{"compound": "hexagonal CdS(11-20) on a monoclinic SrSiO3(10-1) substrate", "method": "r2SCAN+rVV10", "work per unit area to separate the interface into two free surfaces [J/m²]": 0.61, "shortest distance across the interface [angstrom]": 2.20, "potential step due to the interface dipole [eV]": 0.83}
{"compound": "cubic TmAu(110) on a W(110) [Im-3m] substrate", "method": "r2SCAN+rVV10", "work per unit area to separate the interface into two free surfaces [J/m²]": 3.43, "shortest distance across the interface [angstrom]": 2.85, "work function of TmAu minus that of W [eV]": -1.51}
{"compound": "P4mm BaTiO3(100) on I4mm BaSrTi2O6(110) [perovskite (100)]", "method": "r2SCAN+rVV10", "work per unit area to separate the interface into two free surfaces [J/m²]": 2.63, "shortest distance across the interface [angstrom]": 2.03}
{"compound": "cubic Al(100) on an orthorhombic Ta3N5(023) substrate", "method": "r2SCAN+rVV10", "remark": "this method failed a lab check: work of separation", "work per unit area to separate the interface into two free surfaces [J/m²]": 1.48}
{"compound": "cubic NiSi2(111) on a cubic HgF2(111) substrate", "method": "r2SCAN+rVV10", "remark": "this method failed a lab check: work of separation", "work per unit area to separate the interface into two free surfaces [J/m²]": 2.03}
{"compound": "cubic ZnGa2O4(100) on a tetragonal ZrO2(001) substrate", "method": "r2SCAN+rVV10", "work per unit area to separate the interface into two free surfaces [J/m²]": 2.39, "shortest distance across the interface [angstrom]": 1.90, "potential step due to the interface dipole [eV]": 0.80}
{"compound": "tetragonal PrOCl(001) on a cubic InSb(100) substrate", "method": "r2SCAN+rVV10", "work per unit area to separate the interface into two free surfaces [J/m²]": 0.21, "shortest distance across the interface [angstrom]": 3.01, "potential step due to the interface dipole [eV]": -0.37}
{"compound": "orthorhombic Bi2Al4O9(010) on a trigonal SrMg2Sb2(10-11) substrate", "method": "r2SCAN+rVV10", "work per unit area to separate the interface into two free surfaces [J/m²]": 0.58, "shortest distance across the interface [angstrom]": 2.04, "potential step due to the interface dipole [eV]": -1.05}
{"compound": "trigonal CaZn2As2(0001) on a rhombohedral Ge4As2Te7(0001) substrate", "method": "r2SCAN+rVV10", "work per unit area to separate the interface into two free surfaces [J/m²]": 0.53, "shortest distance across the interface [angstrom]": 2.79, "potential step due to the interface dipole [eV]": 0.40}
{"compound": "trigonal La2O2Se(01-11) on a tetragonal Ba2SnO4(001) substrate", "method": "r2SCAN+rVV10", "work per unit area to separate the interface into two free surfaces [J/m²]": 0.83, "shortest distance across the interface [angstrom]": 2.64, "potential step due to the interface dipole [eV]": 1.52}
{"compound": "I-4 Zr3Te(110) on R-3m NaInSe2(10-14)", "method": "r2SCAN+rVV10", "remark": "this method failed a lab check: work of separation", "work per unit area to separate the interface into two free surfaces [J/m²]": 2.58}
{"compound": "Pnma P2O5(100) on F-43m BeTe(110)", "method": "r2SCAN+rVV10", "work per unit area to separate the interface into two free surfaces [J/m²]": 0.22, "shortest distance across the interface [angstrom]": 1.70, "potential step due to the interface dipole [eV]": -0.63}